Computed values

Q: What does PBEsol give for tetragonal Fe-Ag-Ga compound Fe2AgGa3 [No. 123]?
A: The lowest Γ-point phonon frequency excluding acoustic modes (imaginary reported as negative) is 48.07 cm^-1.

Q: What does rVV10 give for monoclinic C8H4N2S2 [No. 14]?
A: The lowest Γ-point phonon frequency excluding acoustic modes (imaginary reported as negative) is 36.03 cm^-1.